First-principles data

GGA-PBEsol run on Li2TaNbO6 (R3, no. 146), Re dopant on a Ta site (Re_Ta), 1 out of 4 finished: lattice constant a = 5.133 Å, lattice constant c = 13.75 Å, mean distance from the doped site to its 6 nearest neighbours = 1.954 Å, change in volume per atom = -0.462 %
GGA-PBE run on MgSiSb2 (Pna2_1, no. 33) finished: lattice constant a = 7.564 Å, lattice constant b = 9.034 Å, lattice constant c = 7.275 Å, density = 3.953 g/cm³, mean distance to the nearest neighbour = 2.657 Å, shortest distance between two atoms = 2.597 Å
GGA-PBEsol run on MgHg4S5 (I-4m2, no. 119), P dopant on a S site (P_S) (site 2 of 3), 10% P doping finished: lattice constant a = 4.095 Å, lattice constant c = 29.56 Å, mean distance from the doped site to its 4 nearest neighbours = 2.460 Å, change in volume per atom = -0.358 %
GGA-PBE run on K5Sr2As3 (Fmmm, no. 69), Sn dopant on an As site (Sn_As) (12-fold site), 1 out of 9 finished: lattice constant a = 7.757 Å, lattice constant b = 7.762 Å, lattice constant c = 25.30 Å, mean distance from the doped site to its 12 nearest neighbours = 3.823 Å, change in volume per atom = 3.227 %
GGA-PBE run on C14 Laves phase TaCo2 finished: lattice constant a = 4.765 Å, lattice constant c = 7.742 Å, density = 13.04 g/cm³, mean distance to the nearest neighbour = 2.503 Å, shortest distance between two atoms = 2.358 Å [measured: a = 4.797, c = 7.827 Å (α, MgZn2 type, X-ray diffraction); TaCo2 (α, MgZn2 type, P63/mmc): density 12.73 g/cm³ (X-ray density, X-ray diffraction)]
GGA-PBEsol run on NiTeSe (P3m1, no. 156), Cl dopant on a Te site (Cl_Te), 1 out of 9 finished: lattice constant a = 3.677 Å, lattice constant c = 4.914 Å, mean distance from the doped site to its 3 nearest neighbours = 2.400 Å, change in volume per atom = -0.729 %
GGA-PBE run on potassium peroxide (P-62m, no. 189) finished: lattice constant a = 7.130 Å, lattice constant c = 5.140 Å
rVV10 run on W2SeTe3 (P3m1) finished: lattice constant a = 3.542 Å, lattice constant c = 14.03 Å
r²SCAN run on CdZnTe2 (Pmn21) finished: lattice constant a = 4.455 Å, lattice constant b = 7.795 Å, lattice constant c = 7.319 Å, density = 5.659 g/cm³, mean distance to the nearest neighbour = 2.694 Å, shortest distance between two atoms = 2.643 Å
GGA-PBEsol run on BST50 (I4mm, no. 107), F dopant on an O site (F_O) (6-fold site), 1 out of 18 finished: lattice constant a = 5.563 Å, lattice constant c = 7.955 Å, mean distance from the doped site to its nearest neighbour = 2.154 Å, change in volume per atom = 0.225 %
GGA-PBEsol run on TiCuAl3 (P3m1, no. 156), Rh dopant on a Cu site (Rh_Cu), 1 out of 6 finished: lattice constant a = 4.177 Å, lattice constant c = 5.403 Å, mean distance from the doped site to its 11 nearest neighbours = 2.668 Å, change in volume per atom = 0.480 %
r²SCAN run on Mg2GeHfO6 (R3), Bi substituting for Hf, 1 in 4 finished: lattice constant a = 5.171 Å, lattice constant c = 13.78 Å, mean distance from the doped site to its 6 nearest neighbours = 2.227 Å, change in volume per atom = 1.115 %
r²SCAN run on YTiAl2O6 (R3, no. 146) finished: lattice constant a = 5.167 Å, lattice constant c = 13.33 Å
GGA-PBE run on IrNiCu (P3m1, no. 156) finished: lattice constant a = 2.650 Å, lattice constant c = 6.292 Å, density = 13.64 g/cm³, mean distance to the nearest neighbour = 2.544 Å, mean distance from Ni to its 12 nearest neighbours = 2.601 Å
r²SCAN run on sodium lutetium sulfide (R-3m, no. 166), K dopant on a Na site (K_Na), 1 out of 7 finished: lattice constant a = 3.899 Å, lattice constant c = 20.18 Å, mean distance from the doped site to its 6 nearest neighbours = 2.988 Å, change in volume per atom = 2.525 %
r²SCAN run on o-hafnia (Pca2_1, no. 29) finished: lattice constant a = 5.247 Å, lattice constant b = 5.030 Å, lattice constant c = 5.060 Å
r²SCAN run on RbSn2AsBr2 (P-6m2, no. 187), Se dopant on a Br site (Se_Br), 1 out of 8 finished: lattice constant a = 4.225 Å, lattice constant c = 12.49 Å, mean distance from the doped site to its 6 nearest neighbours = 3.271 Å, change in volume per atom = -0.721 %
GGA-PBEsol run on zinc gallate spinel finished: lattice constant a = 8.352 Å [measured: a = 8.34 Å (H1_1 (spinel type), diffraction)]
GGA-PBEsol run on beta-silicon nitride, O dopant on a N site (O_N) (site 1 of 2), 1 out of 16 finished: lattice constant a = 7.602 Å, lattice constant c = 2.974 Å, mean distance from the doped site to its 3 nearest neighbours = 1.809 Å, change in volume per atom = 0.683 %
GGA-PBEsol run on niobium phosphide (P6_3/mmc, no. 194) finished: lattice constant a = 3.273 Å, lattice constant c = 6.690 Å
GGA-PBE run on CdFeO2 (R-3m, no. 166), N dopant on an O site (N_O), 7.14% N doping finished: lattice constant a = 3.164 Å, lattice constant c = 16.40 Å, mean distance from the doped site to its 6 nearest neighbours = 2.225 Å, change in volume per atom = -0.132 %
r²SCAN run on cubic cobalt hexafluorozirconate (Fm-3m, no. 225), Sc dopant on a Zr site (Sc_Zr), 1 out of 4 finished: lattice constant a = 7.996 Å, mean distance from the doped site to its 6 nearest neighbours = 2.027 Å, change in volume per atom = -2.003 %
GGA-PBEsol run on RbCu4S3 (P4/mmm, no. 123), Te dopant on a S site (Te_S) (8-fold site), 1 out of 12 finished: lattice constant a = 3.862 Å, lattice constant c = 9.542 Å, mean distance from the doped site to its 8 nearest neighbours = 2.645 Å, change in volume per atom = 2.727 %
GGA-PBEsol run on AgCu3O2 (Cmce, no. 64) finished: lattice constant a = 5.686 Å, lattice constant b = 6.955 Å, lattice constant c = 8.368 Å, density = 6.634 g/cm³, mean distance to the nearest neighbour = 1.874 Å, shortest distance between two atoms = 1.814 Å